DFT results

Calculations on the gas-phase dissociative electron attachment e⁻ + TiCl(OH) → Ti(OH) + Cl⁻ with r2SCAN-D4//ωB97X-D3(BJ) (remark: not checked against measurements; a ground state's spin is unsure) yield a reaction threshold energy from thermochemistry at 0 K of 1.62 eV.

With r2SCAN-D4//ωB97X-D3(BJ), we obtain for Cl atom elimination from SnCl(NH2)3 upon gas-phase electron capture to leave the Sn(NH2)3⁻ anion (remark: not checked against measurements) a reaction threshold energy from thermochemistry at 0 K of 1.94 eV.

With r2SCAN-D4//ωB97X-D3(BJ), we obtain for Br atom elimination from CClBrI upon gas-phase electron capture to leave the CClI⁻ anion (remark: not checked against measurements) a reaction threshold energy from thermochemistry at 0 K of 0.40 eV.

Calculations on the gas-phase dissociative electron attachment e⁻ + (CF3)2C=CH2 → CF3CCH2⁻ + CF3 (parent molecule: hexafluoroisobutene) with CCSD(T)//ωB97X-D3(BJ) (remark: not checked against measurements) yield a reaction threshold energy from thermochemistry at 0 K of 2.66 eV.